With HSE06 hybrid DFT, we obtain for Sn_As in CoAsO4 (space group Pnc2) (1/4 substitution) a calculated energy separation between the highest filled and lowest empty states of 1.767 eV, a net μ_spin per cell of 1 μB and a maximum spin magnetic moment on a single atom of 0.829 μB.
With HSE06 hybrid DFT, we obtain for Te substituting for Ag in delafossite AgInO2 (space group R-3m) (14.3% Te) (remark: doubtful: the run may have ended in a false, metastable or unconverged electronic or spin state) a calculated max. energy gap near EF of 0.408 eV and a calculated energy separation between the highest filled and lowest empty states of 0.000 eV. Measurements on undoped AgInO2 (α, delafossite, R-3m) find a band gap of 1.92 eV.